Q: What does r²SCAN give for N3≡Si• + NH2 near the polar-face Si3N4/GaN interface (GaN(000-1)/a-Si3N4, N face, interface 2, distance 1.0 Å into a-Si3N4) (remark: one site in one model; the site was built around H, so may be tight; a lower structure may be missing; not checked against measurements)?
A: The ΔE_pass vs. N2 and H2 molecules, Fermi level at the GaN midgap (exothermic < 0) is -1.62 eV and the energy of passivation by NH3 with release of 1/2 H2 (exothermic if negative), Fermi level at mid-gap of GaN is -0.63 eV.

Q: What does HSE give for an O vacancy plus added NH near the interface between amorphous HfO2 and the amorphous In2O3 beneath it (d_int = 0.0 Å (in a-HfO2, from interface #1)) (remark: one site in one model; a lower state of another sort isn't counted; a lower structure may be missing; the passivant doesn't stay bonded at the defect; the defect moves or rebonds away from this site; its depth differs with its charge; not checked against measurements)?
A: The passivation energy relative to N2 and H2 molecular reservoirs (negative = exothermic), E_F at midgap of amorphous In2O3 is -0.98 eV and the passivation reaction energy (negative if exothermic) from NH3, releasing H2, Fermi level at mid-gap of amorphous In2O3 is 0.13 eV.

Task: estimate the r²SCAN result for a Si dangling bond (backed by three Si) with added NH2 near the interface of HfO2 on Si(001) (0.7 Å into the Si from interface 2, the lower (001) face of Si against HfO2) (remark: one site in one model; the site was built around H, so may be tight; a lower structure may be missing; the passivant also bonds to other atoms; its depth differs with its charge; not checked against measurements).
Answer: ΔE_pass vs. N2 and H2 molecules, Fermi level at the Si midgap (exothermic < 0) -2.75 eV and passivation energy with NH3, releasing 1/2 H2 (negative if exothermic, Fermi level at Si midgap) -1.77 eV